DFT results

- PtNiSi₂(100) surface in Pmn2₁, 7.0 Å thick: r²SCAN E_vac − E_F 4.9 eV
- WMoTe2S2, sheet: PBEsol E_vac − E_F 4.9 eV
- gamma-CuTi-type ZrAg(100) surface, 5.2 Å thick: PBEsol E_vac − E_F 3.6 eV
- Si₂CGe(11-20) surface in R3m, 10.0 Å thick: PBEsol E_vac − E_F 4.5 eV
- TiNbO₄(100) surface in I-4m2, 7.8 Å thick: PBE E_vac − E_F 3.9 eV
- PdSe in P63/mmc, (11-20) surface, 7.6 Å film: PBE E_vac − E_F 5.0 eV
- Nb₃CN₂(010) surface in Amm2, 18.3 Å thick: r²SCAN E_vac − E_F 4.3 eV
- WSiGe in Pmmn, (010) surface, 4.0 Å film: PBE E_vac − E_F 4.6 eV
- geversite (PtSb₂), (001) facet, 9.8 Å thick: PBE E_vac − E_F 4.6 eV
- BaCu2As2 in I4/mmm, (100) surface, 8.4 Å film: r2SCAN+D3(BJ) E_vac − E_F 4.2 eV
- HfSeTe in P3m1, sheet, 4 layers: PBE (remark: doubtful) E_vac − E_F 4.8 eV
- HfVSi₄(010) surface in Amm2, 5.4 Å thick: WC E_vac − E_F 4.6 eV
- HfTiRuCu(110) surface in P4mm, 6.6 Å thick: PBEsol E_vac − E_F 4.3 eV
- In, (001)-oriented film, thickness: approx. 12 Å: PBEsol E_vac − E_F 3.8 eV
- CoAl, (110)-oriented film, ca. 8 Å thick, outermost aluminum exchanged for platinum: PBE (remark: doubtful) E_vac − E_F 4.6 eV
- TaMoN₂(10-10) surface in P-3m1, 7.5 Å thick: PBE E_vac − E_F 4.4 eV